DFT results

Formula & Symmetry & Case & Theory & Remark & Substitution energy E_sub [eV] \\
\hline
L12 PdCu3 & Pm-3m, cubic & Bi at the Pd position (BiPd), 1 out of 8 & SOGGA & - & 1.17 \\
Al4N3P & P3m1 & Te substituting for P, 1 in 4 & DFT (PBEsol) & - & 1.84 \\
Co3NiAl4 & P4/mmm, tetragonal & Cu at the Co position (CuCo) (site 2 of 2), 1 out of 12 & r2SCAN meta-GGA & doubtful: it includes the strain energy of another functional's geometry & 0.67 \\
Ba2MgGe2O7 & P-421m & S substituting for O (next to 1 Ge), 1 in 14 & HSE06 hybrid DFT & - & 2.33 \\
Rb2SrSn2Se4 & C2/m, monoclinic & I at the Se position (ISe) (7-fold site), 1 out of 12 & HSE06 hybrid DFT & - & 0.67 \\
molybdic oxide-II & - & Ag at the Mo position (AgMo), 1 out of 8 & DFT-LDA & doubtful: it includes the strain energy of another functional's geometry & 13.08 \\
MnNiF6 & R-3, rhombohedral & Mg at the Mn position (MgMn), 1 out of 4 & optB88-vdW & - & -0.28 \\
Mg3VRh4 & R-3m, rhombohedral & Au at the Rh position (Au_Rh) (next to 7 Mg, 6 Rh and 1 V), 1 out of 16 & r²SCAN+rVV10 & - & 0.17 \\
Zr4VCN4 & Cm, monoclinic & Hf at the Zr position (Hf_Zr) (site 4 of 4), 1 out of 12 & PET-OMat-S (machine-learned potential) & - & -0.02 \\
SrRh6Sb3As & P-6m2, hexagonal & Ru at the Rh position (RuRh) (11-fold site), 1 out of 18 & MACE-MPA-0 (machine-learned potential) & - & 0.78 \\
Ge4SSe3 & Pm, monoclinic & P at the S position (PS) (site 1 of 2), 1 out of 4 & MACE-MPA-0 (machine-learned potential) & doubtful: it includes the strain energy of another functional's geometry & 1.00 \\
HfTi4C2N3 & R3m, rhombohedral & Sn at the Ti position (SnTi) (site 3 of 4), 1 out of 16 & DFT (PBEsol) & - & 6.27 \\
TiCoPtAl & I-4m2 & Hf substituting for Ti, 1 in 8 & HSE06 hybrid DFT & - & 0.26 \\
Nb3SnS6 & P6322 & V substituting for Nb (site 2 of 2), 1 in 12 & HSE06 hybrid DFT & - & 0.89 \\
CsCl-type PdIn & - & vanadium at the In position, 1 out of 16 & PET-OMat-S (machine-learned potential) & - & 1.05 \\
WCr4Ga & F-43m, cubic & Sb at the Cr position (SbCr), 1 out of 16 & r2SCAN meta-GGA & - & 1.80 \\
MgCd3Se3Te & P3m1 & As substituting for Se (site 3 of 3), 1 in 12 & r2SCAN meta-GGA & - & 2.06 \\
CaMgSc4O8 & R3m, rhombohedral & Zr at the Sc position (ZrSc) (4-fold site), 1 out of 16 & DFT (PBEsol) & doubtful & 1.80 \\
Ta2S & - & Cl substituting for S in a sheet, 1 in 8 & r²SCAN+SOC & doubtful: it includes the strain energy of another functional's geometry & 0.76 \\
MnSb2S4 & P-1, triclinic & N at the S position (NS) (site 2 of 4), 1 out of 16 & r2SCAN meta-GGA & not the ground state; doubtful: it includes the strain energy of another functional's geometry & 2.00 \\
In3GaAl2N6 & C2 & Cd substituting for Al, 1 in 8 & MACE-MPA-0 (machine-learned potential) & - & 4.38 \\
YPd4Au3 & Pmma, orthorhombic & Ag at the Au position (AgAu) (site 2 of 3), 1 out of 12 & HSE06 hybrid DFT & doubtful: it includes the strain energy of another functional's geometry & 0.33 \\
trizinc divanadate (Zn3V2O8) & Cmce, orthorhombic & Fe at the vanadium position (Fe_V), 1 out of 4 & optB86b-vdW & doubtful: it includes the strain energy of another functional's geometry & 5.90 \\
Sc4CSb2 & I4/mmm, tetragonal & Pb at the Sb position (PbSb), 1 out of 10 & BEEF-vdW & doubtful: it includes the strain energy of another functional's geometry & 0.89 \\
Pt11Al5 & P2/m, monoclinic & Pd at the Pt position (PdPt) (site 1 of 7), 1 out of 22 & r2SCAN meta-GGA & - & 0.10 \\
Ag2HgSnSSe3 & Cm, monoclinic & Ga at the Hg position (GaHg), 1 out of 4 & rev-vdW-DF2 & doubtful: it includes the strain energy of another functional's geometry & -0.67 \\
Ge10Si5C & Pm & In substituting for Ge (site 3 of 10), 1 in 20 & r²SCAN+SOC & doubtful: it includes the strain energy of another functional's geometry & 0.70 \\
Ga6Ge5 & R-3c, rhombohedral & Al at the Ga position (AlGa), 1 out of 36 & r²SCAN+SOC & doubtful: it includes the strain energy of another functional's geometry & -0.04 \\
CsRbSnI6 & F-43m, cubic & Ga at the Sn position (GaSn), 1 out of 4 & DFT-LDA & - & 0.34 \\
Pd3In & Pm-3m, cubic & Li at the In position (LiIn), 1 out of 8 & MACE-MPA-0 (machine-learned potential) & - & 0.92 \\
LaAuSTe & Pbcm, orthorhombic & I at the S position (IS), 1 out of 8 & TM & doubtful: it includes the strain energy of another functional's geometry & 1.41 \\
Sr2CaPt4Ga3 & C222, orthorhombic & Ni at the Pt position (NiPt) (site 3 of 3), 1 out of 12 & r2SCAN meta-GGA & - & 2.01 \\